Simulation summary

Within r2SCAN, orthorhombic Fe₅B₂ [Cmmm, no. 65] (remark: without LO-TO splitting) is found to have a highest Γ-point phonon frequency of 831 cm⁻¹.

Within r2SCAN, monoclinic Ca₂WO₅ [C2, no. 5] (remark: without LO-TO splitting) is found to have a highest Γ-point phonon frequency of 835 cm⁻¹.

orthorhombic CaMg₂MoN₄ [Pmn2₁, no. 31] was studied in r2SCAN (remark: without LO-TO splitting), where its highest Γ-point phonon frequency equals 891 cm⁻¹.

orthorhombic Ba₂BiInS₅ [Cmc2₁, no. 36] was studied in r2SCAN+rVV10 (remark: without LO-TO splitting), where its highest Γ-point phonon frequency equals 345 cm⁻¹.

Within r2SCAN+rVV10, TlTmTe2 [R-3m] (remark: without LO-TO splitting) is found to have a highest Γ-point phonon frequency of 142 cm⁻¹.

rhombohedral La₂ZnNiO₆ [R3̄, no. 148] was studied in r2SCAN+U (remark: without LO-TO splitting), where its highest Γ-point phonon frequency equals 659 cm⁻¹.

monoclinic K₆Si₂O₇ [P2₁/c, no. 14] was studied in r2SCAN (remark: without LO-TO splitting), where its highest Γ-point phonon frequency equals 969 cm⁻¹.

TaVO4 [I41md] was studied in PBEsol+U (remark: without LO-TO splitting), where its highest Γ-point phonon frequency equals 836 cm⁻¹.